Simulation summary

We ran DFT (r2SCAN) on In3CoHo8 (No. 186) and found that its number of 5p electrons per indium atom in filled states is 2.6 and its occupied In 5p band centre relative to E_F is -1.85 eV.
When Zn5AuAg2 (No. 139) is calculated with DFT (r2SCAN), the density of states at the Fermi level with spin-orbit coupling is 0.23 per eV per atom.
We ran hybrid DFT (HSE06) on dehydrated natrolite (Al2Na2Si3O10) (No. 5) and found that its computed smallest direct gap is 6.43 eV and its computed band gap including spin-orbit coupling is 6.43 eV.
We ran hybrid DFT (HSE06) on MnRhAsO6 (P-31c) and found that its max. abs. magnetic moment per Mn atom (within atomic spheres) is 3.80 μ_B, its max. abs. magnetic moment per Rh atom (within atomic spheres) is 0.52 μ_B and its max. abs. magnetic moment per O atom (within atomic spheres) is 0.10 μ_B.
When RhNi4Ca2Sb3 (No. 115) is calculated with DFT (r2SCAN), the enthalpy of formation is -0.5 eV atom⁻¹.
When TiRb2Br2Cl4 (No. 139) is calculated with r2SCAN+rVV10, the enthalpy of formation is -2.0 eV atom⁻¹.
When Al4Mn3Si2 (No. 5) is calculated with DFT (r2SCAN), the orbital-resolved DOS at E_F for Mn 3d (eV⁻¹ per Mn atom) is 0.97, the orbital-resolved DOS at E_F for Al 3p (eV⁻¹ per Al atom) is 0.10 and the orbital-resolved DOS at E_F for Si 3p (eV⁻¹ per Si atom) is 0.067.
When Rh5V3 (No. 65) is calculated with DFT (r2SCAN), the computed electronic band gap is 0.0 eV.
We ran DFT (r2SCAN) on Ru2BaBP (No. 107) and found that its G is 51.6 GPa, its elastic modulus is 131 GPa, its lateral contraction ratio ν is 0.27, its density ρ is 6.72 g/cc, its bulk modulus −V(∂P/∂V) is 88.8 GPa and its universal anisotropy is 2.0.
When Ga2MnHf (No. 62) is calculated with DFT (r2SCAN), the avg. Bader charge (Hf) is 1.33 e, the avg. Bader charge (Mn) is 0.05 e and the avg. Bader charge (Ga) is -0.69 e.
When Y6BTe5 (No. 12) is calculated with r2SCAN+rVV10, the g(E_F) is 0.49 per eV per atom.
We ran DFT (r2SCAN) on ZrAgDyS4 (No. 74) and found that its principal EFG component V_zz at the Ag site is 0.51 ×10²¹ V/m², its silver electric field gradient (EFG) asymmetry parameter is 0.32, its principal EFG component V_zz at the Zr site is -3.59 ×10²¹ V/m², its zirconium electric field gradient (EFG) asymmetry parameter is 0.17, its magnitude of the Zr quadrupole coupling constant is 15.3 MHz and its highest nuclear quadrupole resonance frequency of zirconium is 4.56 MHz.